crystal; space group; case; theory; remark; result
alpha-quartz germanium dioxide; -; interstitial sulfur diffusion, path: the lowest for long-range travel, charge +2; r2SCAN; "a rival form or path lies close; not checked against measurements"; "migration barrier at a hydrostatic volumetric strain of -1.5% 1.107 eV; migration barrier at a hydrostatic volumetric strain of +1.5% 1.153 eV; migration energy at -2% biaxial strain in the (001) plane 1.149 eV; migration energy at +2% biaxial strain in the (001) plane 1.133 eV; E_m under [100] uniaxial stress at -1% strain (most favourable orientation) 1.143 eV; E_m under [100] uniaxial stress at +1% strain (most favourable orientation) 1.125 eV"
cubic BAs; F-43m; Ni migration by the interstitial mechanism, path: the lowest for long-range travel, charge 0; r2SCAN; not checked against measurements; "migration barrier at a hydrostatic volumetric strain of -1.5% 1.084 eV; migration barrier at a hydrostatic volumetric strain of +1.5% 1.054 eV; lowest migration barrier over all orientations under -2% biaxial strain in the (001) plane 1.082 eV; lowest migration barrier over all orientations under +2% biaxial strain in the (001) plane 1.021 eV; E_m under [110] uniaxial stress at -1% strain (most favourable orientation) 1.061 eV; E_m under [110] uniaxial stress at +1% strain (most favourable orientation) 1.045 eV"